DFT results

formula	symmetry	method	formation energy from the elements [eV/atom]
BaRh2PbSb	I4mm	r²SCAN	-0.61
GdMg3	Fm-3m	r²SCAN	-0.10
double perovskite MoFeSr2O6	I4/mmm	r²SCAN+U	-2.54
Cu5Na2S5	P3m1	r²SCAN	-0.55